First-principles data

rVV10 predicts that an atomically thin sheet of monoclinic Zr$_{2}$Sn$_{3}$S$_{7}$Se$_{3}$ [Cm] (2-layer stack) has an electron affinity of 5.59 eV.
PBEsol predicts that a neutral vacant hafnium site in a sheet of Ag$_{2}$HfCl$_{6}$ (periodic cell with 36 atoms) has a net spin moment of the cell of 4 μB and a largest spin moment on one atom of 0.254 μB.
r2SCAN gives hexagonal WRh$_{3}$ [P6$_{3}$/mmc] a lattice constant a of 5.465 Å, a lattice constant c of 4.342 Å, a density of 14.57 g/cm³, a mean distance to the nearest neighbour of 2.682 Å and a shortest distance between two atoms of 2.682 Å. As measured, WRh3 (P63/mmc) has a = 5.453, c = 4.35 Å (ε', D019 Ni3Sn-type).
PBEsol+U predicts that the (11$\bar{2}$0) surface plane of rhombohedral AgCuF$_{6}$ [R$\bar{3}$] (7.9 Å slab) has a largest spin moment on one atom of 0.001 μB.
r2SCAN gives hexagonal Y$_{3}$RhPd$_{2}$Sn$_{3}$ [P$\bar{6}$2m] an energy of formation of -1.01 eV per atom.
r²SCAN+D4 gives an atomically thin sheet of hexagonal Te$_{2}$Se [P6$_{3}$mc] (2-layer stack) (remark: doubtful) an electron affinity of 5.31 eV.
PBEsol gives a (100) film of MnGe4Se5 (about 9 Å thick, with Sn for the outermost Ge) a largest spin moment on one atom of 4.083 μB.
SevenNet-0 (machine-learned potential) predicts that hexagonal Hf$_{2}$CBi [P6$_{3}$/mmc] has a lowest optical phonon at the zone centre (negative if imaginary) of 30.44 cm⁻¹.
PBEsol predicts that tetragonal IrCo [I4$_{1}$/amd] has an elastic constant C12 of 229.8 GPa, an elastic constant C13 of 219.2 GPa, an elastic constant C33 of 542.1 GPa, an elastic constant C44 of 229.4 GPa, a largest spin moment on one atom of 0.826 μB and a Poisson's ratio (Hill average) of 0.251.
HSE06 gives the (1 0 0) surface plane of monoclinic Sc$_{2}$Mn$_{2}$Ga$_{2}$C [C2/m] (8.7 Å slab) a density of states within about 0.2 eV of the Fermi level of 0.376 states/eV per atom, a spin polarisation near the Fermi level of 12.15 % and a largest spin moment on one atom of 3.879 μB.
BEEF-vdW predicts that a neutral Ni vacancy in AgNiPtO4 [Imma] (28-atom cell, from the pure elements) (remark: doubtful: it includes the strain energy of another functional's geometry) has a defect formation energy of 3.26 eV.
r2SCAN predicts that aluminum-site germanium (next to 8 Al and 4 Mg) in orthorhombic MgAl$_{2}$ [Fddd] (1/16 substitution) has a lattice constant a of 5.883 Å, a lattice constant b of 5.883 Å, a lattice constant c of 24.79 Å, a mean distance from the doped site to its 12 nearest neighbours of 2.925 Å and a change in volume per atom of 0.203 %.
optB86b-vdW predicts that wurtzite MnTe [P63mc] (remark: not the ground state) has a net moment of 2.46 μB per atom.
PET-OMat-S (machine-learned potential) predicts that antimony-site germanium (site 2 of 3) in orthorhombic Ba$_{2}$PdCu$_{3}$Sb$_{4}$ [C222] (1/12 substitution) has a substitution energy of 0.22 eV.
HSE06 gives Zr2Ti4VN7 [Imm2] (remark: doubtful: it includes the strain energy of another functional's geometry) an energy of formation of -1.65 eV per atom.
r2SCAN gives the (10-10) surface of Ti2GaN [P63/mmc] (12.9 Å film) a mean distance to the nearest neighbour of 2.220 Å, a distance between the film's outermost nuclei of 11.92 Å and a shortest distance between two atoms of 2.009 Å.
HSE06 predicts that the (100) surface of Pd3Au [I4/mmm] (9.8 Å film) (remark: doubtful: it includes the strain energy of another functional's geometry) has a surface energy of 1.39 J/m².
PET-MAD-S 1.6 (machine-learned potential) gives monoclinic Sr$_{2}$AuCu [P2$_{1}$/m] a shear modulus (Hill average) of 17.67 GPa, a Young's modulus (Hill average) of 45.64 GPa, a Poisson's ratio (Hill average) of 0.291, a longitudinal speed of sound in a polycrystal of 3.088 km/s, a transverse speed of sound in a polycrystal of 1.677 km/s and an elastic Debye temperature of 181.8 K.
r2SCAN gives tetragonal RhNi$_{4}$ [I4/mmm] a density of states within about 0.2 eV of the Fermi level of 1.142 states/eV per atom, a spin polarisation near the Fermi level of -69.95 % and a largest spin moment on one atom of 0.879 μB.
r2SCAN gives selenium-site phosphorus (next to 2 Cd, 1 Hg and 1 Zn) in orthorhombic Cd$_{3}$Hg$_{3}$Zn$_{2}$Se$_{8}$ [Cmm2] (1/16 substitution) a lattice constant a of 8.457 Å, a lattice constant b of 8.482 Å, a lattice constant c of 12.12 Å, a mean distance from the doped site to its 4 nearest neighbours of 2.448 Å and a change in volume per atom of -0.966 %.
PBEsol gives a neutral vacant tellurium site (next to 2 Cd, 1 Hg and 1 Zn) in monoclinic Cd$_{3}$HgZn$_{2}$Te$_{6}$ [Pm] (relative to the pure elements, supercell of 24 atoms) a defect formation energy of 1.98 eV.
rSCAN gives monoclinic Zn$_{5}$CdS$_{2}$SeTe$_{3}$ [Cm] (remark: doubtful: it includes the strain energy of another functional's geometry) an energy of mixing from Cd6S2SeTe3 and Zn6S2SeTe3 in the Cm structure of -6.831 meV/atom.
BEEF-vdW predicts that a neutral Sb-on-As antisite (site 2 of 4) in Ga8PAs4Sb3 [Cm] (32-atom cell) has a computed gap between filled and empty levels of 0.031 eV.
HSE12s predicts that monoclinic ZnHgSSe [Cc] has a computed band gap of 1.38 eV.
r2SCAN predicts that phosphorus-site arsenic in orthorhombic NaHgPO$_{4}$ [Cmcm] (1/4 substitution) (remark: doubtful) has a substitution energy of 4.02 eV.
SCAN+rVV10 predicts that sulfur-site bromine (8-fold site) in hexagonal Rb$_{6}$HgS$_{4}$ [P6$_{3}$mc] (1/16 substitution) (remark: doubtful: the moment doesn't fit the electron count, so bands are partly filled on this k-mesh) has a net spin moment of the cell of 0.549 μB and a largest spin moment on one atom of 0.023 μB.
LDA gives the (1 0 0) surface plane of tetragonal PuPt$_{2}$Si$_{2}$ [P4/nmm] (8.4 Å slab) (remark: not the ground state) a density of states within about 0.2 eV of the Fermi level of 2.423 states/eV per atom, a spin polarisation near the Fermi level of 82.41 % and a largest spin moment on one atom of 5.072 μB.
r2SCAN predicts that the neutral $\mathrm{V_{In}}$ defect in monoclinic Al$_{2}$GaInS$_{6}$ [C2/c] (40-atom cell, chemical potentials of the pure elements) has a defect formation energy of 4.82 eV.
r2SCAN predicts that the (110) surface of TaNbSn [I4mm] (12.4 Å film) has a work function of 4.40 eV.
r2SCAN predicts that carbon-site chlorine in Ti$_{2}$GaC MAX phase [P6$_{3}$/mmc] (1/8 substitution) has a density of states within about 0.4 eV of the Fermi level of 0.413 states/eV per atom.
optB88-vdW gives niobium-site hafnium (3-fold site) in hexagonal Nb$_{3}$GaC$_{2}$ [P6$_{3}$/mmc] (1/24 substitution) a density of states within about 0.4 eV of the Fermi level of 0.331 states/eV per atom.
PET-OMat-S (machine-learned potential) gives tetragonal CrCo$_{5}$Ga$_{4}$ [P4/mmm] a bulk modulus of 176 GPa.